InGaZnO4 (amorphous, quench rate = 3 K/ps), In atom (neighbours O at 2.01, 2.02, 2.13, 2.30 and 2.46 Å; nearest metal Zn at 3.18 Å; 3.83 Å from the defect) at interstitial H (charge +1; as a hydroxyl; nearest metals Ga at 2.3 Å, Ga at 2.7 Å, In at 2.8 Å, Zn at 2.9 Å and In at 3.0 Å) by LAK on r²SCAN geometries (remark: such values missed their lab check, which had only other elements; a learned potential made the glass; includes a lasting rearrangement of the glass) → quadrupole coupling C_Q of ¹¹⁵In -321 MHz, field-gradient asymmetry η 0.87